Relaxed structures from a DFT study of the etch step *GaCl + HCl(g) → *GaCl-Cl + H (on 1 Sb) (HCl splitting its H-Cl bond; once the site has reacted with 1 HCl) on bare GaSb(110)

They can include metastable forms, forms that only their symmetry keeps from distorting, and reference structures, such as a clean host or a free molecule. Many lattices were held, and may come from another functional. Learned potentials proposed many of the starting structures, and made any amorphous part.

A slab (2 Cl, 30 Ga, 2 H and 30 Sb atoms), relaxed in r2SCAN+rVV10 with the first 24 atoms held:
64
Lattice="12.9496 0 0 0 12.209 0 0 0 25" pbc="T T F"
Sb 2.157 4.775 6.002
Sb 6.475 4.777 6
Sb 10.793 4.775 6.002
Sb 2.159 10.876 6
Sb 6.475 10.875 6.001
Sb 10.791 10.876 6
Ga 0 3.484 6.759
Ga 4.317 3.487 6.758
Ga 8.633 3.487 6.758
Ga 0 9.585 6.756
Ga 4.316 9.586 6.758
Ga 8.633 9.586 6.758
Sb 0 1.48 8.437
Sb 4.318 1.482 8.436
Sb 8.632 1.482 8.436
Ga 2.156 6.043 8.356
Ga 6.475 6.041 8.355
Ga 10.794 6.043 8.356
Sb 0 7.59 8.443
Sb 4.316 7.584 8.438
Sb 8.634 7.584 8.438
Ga 2.16 12.147 8.351
Ga 6.475 12.145 8.352
Ga 10.789 12.147 8.351
Ga 4.288 3.044 10.58
Ga 8.657 3.045 10.582
Ga 12.947 3.013 10.604
Sb 2.138 4.583 10.596
Sb 6.473 4.556 10.557
Sb 10.804 4.589 10.6
Ga 0.006 9.102 10.616
Ga 4.303 9.148 10.589
Ga 8.655 9.15 10.587
Sb 2.141 10.68 10.59
Sb 6.481 10.675 10.58
Sb 10.819 10.678 10.591
Sb 8.676 1.443 12.708
Sb 4.274 1.454 12.69
Ga 6.47 6.137 12.684
Sb 4.263 7.571 12.734
Sb 0.009 1.565 12.792
Sb 0.013 7.55 12.781
Sb 8.658 7.604 12.75
Ga 2.091 12.138 12.826
Ga 10.869 12.144 12.819
Ga 6.459 12.168 12.786
Ga 2.155 5.946 12.899
Ga 10.795 6.007 12.874
Ga 4.229 9.572 14.414
Ga 8.674 9.62 14.43
Ga 12.924 9.589 14.433
Ga 8.929 3.363 14.451
Ga 4.125 3.194 14.638
Sb 6.506 4.428 14.73
Ga 0.041 3.18 14.914
Sb 6.425 10.851 15.11
Sb 2.119 10.896 15.208
Sb 10.796 10.928 15.213
Sb 2.155 4.771 15.28
Sb 10.889 4.811 15.259
H 5.373 0.58 16.112
H 6.537 5.475 16.079
Cl 0.009 1.734 16.605
Cl 4.587 1.549 16.656

A slab (2 Cl, 30 Ga, 2 H and 30 Sb atoms), relaxed in r2SCAN+rVV10 with the first 24 atoms held:
64
Lattice="12.9496 0 0 0 12.209 0 0 0 25" pbc="T T F"
Sb 2.157 4.775 6.002
Sb 6.475 4.777 6
Sb 10.793 4.775 6.002
Sb 2.159 10.876 6
Sb 6.475 10.875 6.001
Sb 10.791 10.876 6
Ga 0 3.484 6.759
Ga 4.317 3.487 6.758
Ga 8.633 3.487 6.758
Ga 0 9.585 6.756
Ga 4.316 9.586 6.758
Ga 8.633 9.586 6.758
Sb 0 1.48 8.437
Sb 4.318 1.482 8.436
Sb 8.632 1.482 8.436
Ga 2.156 6.043 8.356
Ga 6.475 6.041 8.355
Ga 10.794 6.043 8.356
Sb 0 7.59 8.443
Sb 4.316 7.584 8.438
Sb 8.634 7.584 8.438
Ga 2.16 12.147 8.351
Ga 6.475 12.145 8.352
Ga 10.789 12.147 8.351
Ga 0.008 2.997 10.602
Ga 4.285 3.034 10.595
Ga 8.654 3.042 10.592
Sb 2.136 4.577 10.587
Sb 6.468 4.558 10.564
Sb 10.819 4.568 10.586
Ga 0.006 9.106 10.616
Ga 4.293 9.155 10.582
Ga 8.655 9.156 10.577
Sb 2.138 10.69 10.602
Sb 6.476 10.675 10.571
Sb 10.817 10.682 10.595
Ga 6.435 0.052 12.705
Ga 6.461 6.101 12.729
Sb 4.243 7.544 12.702
Sb 8.681 7.534 12.684
Sb 4.26 1.538 12.764
Sb 8.682 1.473 12.75
Sb 0.013 1.564 12.8
Sb 0.022 7.557 12.776
Ga 2.127 12.164 12.833
Ga 10.864 12.152 12.822
Ga 2.134 5.907 12.905
Ga 10.829 5.968 12.857
Ga 4.036 9.477 14.432
Ga 8.886 9.461 14.407
Ga 0.011 9.588 14.443
Ga 8.865 3.427 14.49
Sb 6.437 4.431 14.789
Sb 6.471 10.528 14.76
Ga 4.081 3.063 14.935
Ga 0.035 3.19 14.92
Sb 10.835 10.937 15.244
Sb 2.138 4.783 15.278
Sb 10.885 4.82 15.256
Sb 2.098 10.97 15.273
H 6.594 5.525 16.094
H 6.517 11.583 16.095
Cl 12.897 1.663 16.544
Cl 4.406 1.645 16.597

A slab (2 Cl, 30 Ga, 2 H and 30 Sb atoms), relaxed in r2SCAN+rVV10 with the first 24 atoms held:
64
Lattice="12.9496 0 0 0 12.209 0 0 0 25" pbc="T T F"
Sb 2.157 4.775 6.002
Sb 6.475 4.777 6
Sb 10.793 4.775 6.002
Sb 2.159 10.876 6
Sb 6.475 10.875 6.001
Sb 10.791 10.876 6
Ga 0 3.484 6.759
Ga 4.317 3.487 6.758
Ga 8.633 3.487 6.758
Ga 0 9.585 6.756
Ga 4.316 9.586 6.758
Ga 8.633 9.586 6.758
Sb 0 1.48 8.437
Sb 4.318 1.482 8.436
Sb 8.632 1.482 8.436
Ga 2.156 6.043 8.356
Ga 6.475 6.041 8.355
Ga 10.794 6.043 8.356
Sb 0 7.59 8.443
Sb 4.316 7.584 8.438
Sb 8.634 7.584 8.438
Ga 2.16 12.147 8.351
Ga 6.475 12.145 8.352
Ga 10.789 12.147 8.351
Ga -0.001 3.011 10.603
Ga 4.29 3.046 10.578
Ga 8.658 3.045 10.581
Sb 2.138 4.584 10.596
Sb 6.475 4.556 10.556
Sb 10.807 4.588 10.599
Ga 0.005 9.102 10.616
Ga 4.304 9.15 10.587
Ga 8.65 9.153 10.585
Sb 2.14 10.68 10.591
Sb 6.479 10.682 10.585
Sb 10.818 10.679 10.591
Sb 8.678 1.449 12.709
Sb 4.277 1.456 12.688
Ga 6.472 6.139 12.679
Sb 4.27 7.584 12.737
Sb 8.66 7.605 12.748
Sb 0.006 1.569 12.793
Sb 0.01 7.551 12.779
Ga 2.09 12.144 12.824
Ga 10.87 12.146 12.819
Ga 6.465 12.171 12.799
Ga 2.16 5.96 12.891
Ga 10.794 6.004 12.872
Ga 8.933 3.371 14.449
Ga 4.243 9.595 14.41
Ga 8.673 9.616 14.431
Ga 12.928 9.587 14.433
Ga 4.116 3.216 14.614
Sb 6.507 4.43 14.727
Ga 0.038 3.191 14.908
Sb 6.437 10.861 15.126
Sb 2.121 10.901 15.203
Sb 10.797 10.925 15.21
Sb 2.15 4.786 15.27
Sb 10.887 4.821 15.263
H 5.347 0.623 16.147
H 6.535 5.479 16.075
Cl 0.017 1.745 16.599
Cl 4.543 1.572 16.669
